{"compound": "gamma-MoC", "space_group": "P-6m2", "method": "LAK", "density of states N(E) averaged over approximately E_F ± 0.2 eV [states/eV per atom]": 0.194, "mean magnitude of the group velocity on the Fermi surface [10⁵ m/s]": 5.524}
{"compound": "ZrTiGeSi3", "space_group": "C2", "system": "+2% (001) biaxial strain", "method": "LDA", "cell volume per atom [Å3/atom]": 15.7}
{"compound": "MoWTe4", "space_group": "P-6m2", "method": "GGA-PBE", "remark": "doubtful", "hole conductivity effective mass (directional harmonic mean) [mₑ]": 0.550}
{"compound": "D022 niobium trialuminide", "system": "shear strain of +2.25% between the [110] and [001] directions", "method": "r²SCAN", "density of states N(E) averaged over approximately E_F ± 0.2 eV [states/eV per atom]": 0.114, "total energy per atom referenced to zero strain [meV per atom]": 2.880, "shear stress τ [GPa]": 2.606}